Simulation summary

2H-AlN, $\mathrm{Ti_{Al}}$–$\mathrm{Zr_{Al}}$, charge +1, spin 1/2, about Cs symmetry, nucleus: Al with 4 N at 1.87 to 1.90 Å, 3.16 Å from the atom with the most spin, mean of 2 alike; r2SCAN on HSE06 geometries; ²⁷Al quadrupolar coupling constant 2.07 MHz; site spin magnetisation (Voronoi-cell integration) 0.003 electrons
α-Al2O3 (R-3c), La on Al's site next to Zr on Al's site, charge -1, spin 1, about C1 symmetry, nucleus: Al with 6 O at 1.83 to 2.03 Å, 3.53 Å from the atom with the most spin; r2SCAN on HSE06 geometries; ²⁷Al quadrupolar coupling constant -7.67 MHz; site spin magnetisation (Voronoi-cell integration) 0.005 electrons